Compound, Symmetry, Case, Method, Remark, Result
Hf3Sb2, R-3m, -, DFT-LDA, -, formation energy per atom -0.39 eV/atom
InFeB2O6, R-3, -, r²SCAN+rVV10, not the ground state; doubtful: it includes the strain energy of another functional's geometry, formation energy per atom -2.25 eV/atom
CoPtH6, R-3, -, GGA-PBEsol, -, lowest optical phonon frequency at Γ (imaginary shown as negative) -160.0 cm^-1
V5Al, Cmmm, under 20 GPa pressure, r²SCAN, -, unit-cell parameter a 4.179 Å; lattice constant b 11.98 Å; cell length c 2.960 Å; crystal density 6.310 g cm⁻³; ⟨d_NN⟩ 2.450 Å; shortest Al–X distance (X in the first shell) 2.561 Å
In2Al2N3Sb, C2, -, GGA-PBEsol, -, Voigt–Reuss–Hill shear modulus 47.14 GPa; Young's modulus (Voigt–Reuss–Hill average) 123.9 GPa; Hill-averaged Poisson ratio 0.315; longitudinal sound speed in the polycrystalline material 5.490 km s⁻¹; v_t (polycrystal) 2.855 km s⁻¹; elastic-constant Debye temperature T_D 377.0 K
TiCo3Ga4, P4/mmm, lattice fixed to that of MnCo3Ga4, PBEsol+SOC, "doubtful: a control may not isolate what it is meant to, or may not be quite as described", DOS within ~0.2 eV of E_F 0.651 states/eV per atom
Ga3SeS, P2/m, -, r²SCAN, -, DOS within ~0.2 eV of E_F 0.246 states/eV per atom
MnFe2S4, C2/m, -, r²SCAN, doubtful: it relaxed to a cell whose proportions differ from the given one's by over 8%, DOS within ~0.4 eV of E_F 0.367 states/eV per atom; spin polarization near the Fermi level 4.30 %; maximum atom-resolved spin moment 4.055 μ_B
LaBiO2Se, P21/m, -, r²SCAN+D4, -, formation energy per atom -2.23 eV/atom
YZrSnC, P-3m1, -, GGA-PBEsol, without LO-TO splitting, highest-frequency Γ mode without LO–TO splitting 525 cm^-1
PtAl, P4/nmm, -, PET-OMAD-S (machine-learned potential), -, average volume per atom 14.6 Å3/atom
vanadium, Pm-3n, -, SCAN, -, DOS within ~0.2 eV of E_F 1.209 states/eV per atom; ΔE vs. BCC 45.13 meV atom⁻¹
BeCdSe2, P-4m2, -, r²SCAN, without LO-TO splitting, highest-frequency Γ mode without LO–TO splitting 488 cm^-1
SrBaNI, P-3m1, -, r²SCAN, doubtful: two programs disagree under PBEsol, "isotropic average of the lattice thermal conductivity tensor at room temperature 1.584 W/m·K; κ_L,c(300 K) 1.120 W/m·K; mean κ_lat of the monoisotopic crystal at room temperature 1.585 W/m·K"
Cs2TaOCl5, I4mm, -, r²SCAN, -, unit-cell parameter a 7.105 Å; cell length c 10.85 Å; crystal density 3.880 g cm⁻³; ⟨d_NN⟩ 2.544 Å; ⟨d_NN⟩ for Cl 2.458 Å
CdAu2Sn, Fm-3m, -, PET-OMat-S (machine-learned potential), without LO-TO splitting, highest-frequency Γ mode without LO–TO splitting 90 cm^-1